Computed values

| compound | case | theory | remark | result |
|---|---|---|---|---|
| Mo(110) (clean surface) | reaction MoO2Cl2 → MoO2Cl* + Cl* at a full inhibitor layer of thiophene (bound by thiophene → C4H4S*; 2.6 per nm²), less one molecule per cell,, 1.54 nm² cell | rev-vdW-DF2//r2SCAN+rVV10 | not checked against measurements | energy of the adsorbed products relative to the separated reactants -4.44 eV |
| Ru(0001) (clean surface) | reaction Hf(MeCp)2Me(OMe) → C14H19HfO* + H* (by C-H scission; Hf(MeCp)2Me(OMe) = methoxo(methyl)bis(methylcyclopentadienyl)hafnium) at a full inhibitor layer of butanethiol (bound by BuSH → C4H9S* + ½ H2; 5.7 per nm²), less one molecule per cell,, 1.57 nm² cell | r2SCAN+rVV10 | not checked against measurements | energy of the adsorbed products relative to the separated reactants 0.66 eV |
| non-crystalline SiO2 with 4.1 surface OH groups per square nanometer | reaction [C2F3O2]* + Mo(CO)6 → [C2F3O2]Mo(CO)5* + CO at a full inhibitor layer of CF3COOH (bound by CF3COOH + OH* → C2O2F3* + H2O; 3.4 per nm²), less one molecule per cell,, 1.45 nm² cell | HSE06-D3(BJ)//r2SCAN+rVV10 | not checked against measurements; one patch of a glass that a learned potential made; the slab has a lower form | energy of the adsorbed products relative to the separated reactants 0.65 eV |
| H-terminated Si(111) | reaction SnCl4(g) + H* → SnCl3* + HCl(g) (exchange with a surface group; the two bonds swap partners) at a surface Si atom, 1.15 nm² cell | HSE06-D3(BJ)//r2SCAN+rVV10 | not checked against measurements; other bonds change too | E(separated products) − E(separated reactants) -0.54 eV; energy of the adsorbed products relative to the separated reactants, prior to desorption -0.82 eV; desorption energy E_des of the gaseous product 0.28 eV |